Computed values

Q: What does LAK on r²SCAN geometries give for an O atom (bonded to 2 In, 1 Ga and 1 Zn; 3.12 Å from the defect) at an O vacancy holding one H (charge +1; as H on metal; the missing O was bonded to 1 In, 2 Ga and 1 Zn; nearest metals Zn at 2.0 Å, Ga at 2.2 Å, In at 2.3 Å, Zn at 3.3 Å and Ga at 3.4 Å) in amorphous form of InGaZnO4 (remark: such values missed their lab check; a learned potential made the glass; includes a lasting rearrangement of the glass)?
A: The quadrupole coupling C_Q of ¹⁷O is 2.57 MHz.